First-principles data

Crystal & Symmetry & Case & Theory & Remark & Lattice relaxation energy in charge state +1, starting from the relaxed structure of charge state 0 [eV] & Lattice relaxation energy in charge state 0, starting from the relaxed structure of charge state +1 [eV] \\
\hline
wurtzite AlN & P63mc & Sc on Al's site next to interstitial H, net spin 0 μB at charge +1 and 1 μB at charge 0, in a metastable form at charge +1 & HISS & one charge is never the lowest (negative U); such values missed their lab check & 4.07 & 1.45 \\